Calculated properties

clean ruthenium (0001) surface, ordered monolayer of the carboxylic acid C19H38O2 (R-COOH → RCOO* + ½ H2, R = octadecyl)
functional: r2SCAN+rVV10 on rev-vdW-DF2 geometries
remark: not checked against measurements; a small difference, which magnifies errors
reaction energy per added molecule (on going from 3.97 to 4.54 per nm², negative if favourable): -3.0 eV
reaction energy per added molecule (on going from 4.54 to 5.29 per nm², negative if favourable): -1.9 eV